| compound | symmetry | method | remark | energy of mixing from HfSnSi2O8 and ZrSnSi2O8 in the I-4m2 structure [meV/atom] |
|---|---|---|---|---|
| tetragonal HfZrSn2Si4O16 | P-4m2 | r2SCAN meta-GGA | doubtful: it includes the strain energy of another functional's geometry | 0.268 |